Calculated properties

DD-r²SCAN predicts that a substitutional hafnium impurity at the aluminum site adjacent to a substitutional silicon impurity at the aluminum site in theta-Al2O3 (lowest-energy configuration for each charge state) (remark: not checked against measurements) has a transition level above valence band (0/-1) of 7.31 eV, a pressure coefficient of the transition level's height above the valence band (0/-1) of 4 meV/GPa and a pressure coefficient of the transition level's depth below the conduction band (0/-1) of 42 meV/GPa.
optB88-vdW//rev-vdW-DF2 predicts that AlCpCl adsorbed on Al-terminated NiAl(100) (remark: the same calculation in rev-vdW-DF2 missed its lab check; an adsorbate's ring lies on the surface, and has nearly left its metal) has a formation energy (against Al(s), CH4(g), HCl(g) and H2(g)) of 1.98 eV.
rev-vdW-DF2 gives HCOOH* → HCO* + OH* on C2H5-precovered Ru(0001) (4.9 C2H5/nm²) (1.02 nm² surface supercell) (remark: the layer has a lower arrangement that the search missed; the search may have missed a lower arrangement of the layer) a C-O distance in the transition state (breaking bond) of 1.92 Å, a magnitude of the transition state's imaginary frequency (rigid slab) of 259 cm-1, a net Bader charge on the adsorbate in the transition state of -0.81 e and a zero-point correction to the forward barrier of -0.03 eV.
r²SCAN+rVV10 gives a supported Ti_5 cluster on bare GaN(10-10) (minimum-energy surface-parallel geometry) a net Hirshfeld spin moment on the cluster of 3.8 μB.